Calculated properties

When wurtzite-structure AlN with 8.33% of its cation sites occupied by Y ((0001) film at 0% biaxial strain, one quasi-random Al44Y4N48 cell) is calculated with r²SCAN (remark: the same calculation in r2SCAN+rVV10 missed its lab check), the electronic dielectric constant in the basal plane is 4.44 and the ion-clamped dielectric constant parallel to c is 4.61.

When aqueous [Bi(H2O2)(OH)(H2O)4]²⁺ (distorted pentagonal pyramidal, singlet, ligand bound by 1 OH, protonated at O and coordinated O; ligand, in any protonation state: peroxide) is calculated with B3LYP-D4/C-PCM with no outer waters, the oxygen–hydrogen bond length for the most positive hydrogen is 0.973 angstrom, the ZPE is 366.7 kJ mol⁻¹ and the CN_Bi is 6.